Computed values

Crystal  Space group  Case  Method  Remark  Result
TaAs2  C2/m  -  WC  -  calculated gap between filled and empty levels 0.000 eV
PtRhSr4  No. 15  (001) surface, 8.3 Å film  r2SCAN  -  density of states within about 0.2 eV of the Fermi level 0.545 states/eV per atom
SnSi5C2Ge4  No. 1  neutral Sn-on-Ge antisite defect (site 2 of 4), 24-atom cell  r2SCAN  -  density of states within about 0.4 eV of the Fermi level 0.171 states/eV per atom
Ba3Au  R-3m  (11-20) surface, 13.8 Å film  HSE06  -  density of states within about 0.2 eV of the Fermi level 1.026 states/eV per atom
YMg2Sr  No. 123  neutral Sr monovacancy, 32-atom cell  r2SCAN  -  mean outward shift of the defect site's first shell of neighbours -0.037 Å; largest shift of a host atom 0.106 Å
MoNb2TaS8  No. 187  neutral S monovacancy (site 4 of 4), 48-atom cell, from the pure elements  rVV10  -  defect formation energy 2.7 eV
Fe3Ta2La  No. 123  (110) surface, 6.4 Å film  r2SCAN  doubtful: the cells may be in different spin or electronic states, so their differences needn't come from the stated change  mean distance to the nearest neighbour 2.645 Å; shortest distance between two atoms 2.532 Å
AuPd8Y3  No. 8  Pd-site Ag (site 4 of 4), 1 in 24  WC  doubtful: it includes the strain energy of another functional's geometry  substitution energy 0.7 eV